Calculated properties

Formula; Symmetry; Case; Functional; Remark; Result
rock-salt tin arsenide; -; -; optB86b-vdW; -; "density of states within about 0.2 eV of the Fermi level 0.345 states/eV per atom; mean Fermi velocity 13.96 10⁵ m/s"
TaP (tantalum phosphide); P-6m2; -; LDA; -; "density of states within about 0.2 eV of the Fermi level 0.155 states/eV per atom; mean Fermi velocity 4.170 10⁵ m/s"
B2 MgAg; -; at p = 8 GPa; PBE; -; "density of states within about 0.2 eV of the Fermi level 0.276 states/eV per atom; mean Fermi velocity 12.97 10⁵ m/s"
CSi3; P3m1; -; r2SCAN; -; density of states within about 0.2 eV of the Fermi level 0.148 states/eV per atom
MnFePtNi; Pmmm; biaxially strained by +3% in the (010) plane; SCAN; not the ground state; "density of states within about 0.2 eV of the Fermi level 0.801 states/eV per atom; mean Fermi velocity 3.767 10⁵ m/s; spin polarisation near the Fermi level -49.86 %; largest spin moment on one atom 3.642 μB"
BaCaFe2O6; P4/mmm; magnetic ordering: ferromagnetic; PBEsol; doubtful; "density of states within about 0.2 eV of the Fermi level 0.225 states/eV per atom; spin polarisation near the Fermi level -31.16 %"
sudovikovite (platinum diselenide); -; -; LDA; -; "density of states within about 0.2 eV of the Fermi level 0.254 states/eV per atom; shear modulus (Hill average) 40.68 GPa; Young's modulus (Hill average) 103.6 GPa; elastic constant C11 190.2 GPa; elastic constant C12 67.79 GPa; elastic constant C13 55.87 GPa"
NiTi3; R-3m; -; LDA; -; "density of states within about 0.2 eV of the Fermi level 1.299 states/eV per atom; mean Fermi velocity 2.377 10⁵ m/s"